formula & system & theory & remark & result \\
\hline
SiO2 (amorphous, surface OH: 4.1 nm⁻²) & band of the skeletal bend at CH bonded to two C and Hf (mixed with the skeletal bend at Hf bonded to five C, N and two O; bend of CH bonded to two C and Hf; 2 modes per cell) at the reacting site before the step O-H* + (O)2Hf(C5H5)(NMe2)* → (O)3Hf(C5H5)* + HNMe2 (earlier: HfCp(NMe2)3 binds at O-H and loses NMe2 as HNMe2, then the grafted group loses NMe2 as HNMe2 to another O-H), 1.5 nm² cell & rev-vdW-DF2 & not checked against measurements; one small patch, and a learned potential made the glass & out-of-plane IR intensity per cell 0.2 km/mol \\
Si(001)-2×1 without spectator adsorbates & band of the bend of SnH bonded to three Si (2 modes per cell) at the reacting site before the step H* + H* → H2(g) (at the two atoms of one dimer (Si-H and Sn-H)), 2.4 nm² cell & r²SCAN+rVV10 & not checked against measurements & out-of-plane IR intensity per cell 0.6 km/mol \\
amorphous Si3N4 with 4.3 NH2/nm² and 4.3 NH/nm² & band of the N-H stretch of weakly hydrogen-bonded NH bonded to two Si (one mode per cell) at the reacting site after the step N-H* + Hf(NMe2)4 → N-Hf(NMe2)3* + HNMe2, 1.2 nm² cell & DFT-PBEsol & not checked against measurements; one small patch, and a learned potential made the glass; the product may have lower forms; rough, from few k-points & per-cell infrared absorption intensity summed over x and y in the surface plane 13 km/mol \\